Computed values

Calculations on C30H22Cl6N6Pd in P-1 with r2SCAN+rVV10 yield an electron effective mass of 11.00 m_e.

Calculations on C11H10N2O3S in P-1 with r2SCAN+rVV10 yield an electron effective mass of 2.70 m_e.